Calculations on the (110) surface of MgAl2GeN4 [I-42m] with DD-RSH-CAM, as a correction to r2SCAN+rVV10 (remark: from the mean of two faces 0.8 eV apart) yield an EA (DD-RSH-CAM) of 1.65 eV and an ionisation potential of the most stable crystal face calculated with DD-RSH-CAM of 7.15 eV. Calculations on the Zn2SiS4(1 0 1) surface [#121] with DD-RSH-CAM, as a correction to r2SCAN yield an EA (DD-RSH-CAM) of 2.69 eV and an ionisation potential of the most stable crystal face calculated with DD-RSH-CAM of 7.54 eV. In experiments on SiC (4H, P63mc), the electron affinity is 3.7 eV. In experiments on SiC (cubic, F-43m), the ionisation energy is 7 eV (photoemission threshold). With DD-RSH-CAM, as a correction to r2SCAN, we obtain for the 8H-carborundum(11-20) surface [#186] an EA (DD-RSH-CAM) of 3.74 eV and an ionisation potential of the most stable crystal face calculated with DD-RSH-CAM of 6.62 eV. With DD-RSH-CAM, as a correction to r2SCAN+rVV10, we obtain for the (010) surface of B4C [Cm] (remark: a learned potential puts a cut that couldn't be used 0.47 J/m² lower) an EA (DD-RSH-CAM) of 2.24 eV and an ionisation potential of the most stable crystal face calculated with DD-RSH-CAM of 6.26 eV. Calculations on the ditin trioxide(0001) surface [#148] with DD-RSH-CAM, as a correction to r2SCAN+rVV10 yield an EA (DD-RSH-CAM) of 2.03 eV and an ionisation potential of the most stable crystal face calculated with DD-RSH-CAM of 5.90 eV. With DD-RSH-CAM, as a correction to r2SCAN+rVV10, we obtain for the ordered In0.125Ga0.875N(0 0 1) surface [#8] (remark: from the mean of two faces 0.7 eV apart) an EA (DD-RSH-CAM) of 3.26 eV and an ionisation potential of the most stable crystal face calculated with DD-RSH-CAM of 6.37 eV. With DD-RSH-CAM, as a correction to r2SCAN+rVV10, we obtain for the GaAl2N3(1 0 1) surface [#8] an EA (DD-RSH-CAM) of 1.59 eV and an ionisation potential of the most stable crystal face calculated with DD-RSH-CAM of 7.05 eV. With DD-RSH-CAM, as a correction to r2SCAN+rVV10, we obtain for the ilmenite-type TlSbO3(0001) surface an EA (DD-RSH-CAM) of 1.85 eV and an ionisation potential of the most stable crystal face calculated with DD-RSH-CAM of 5.83 eV.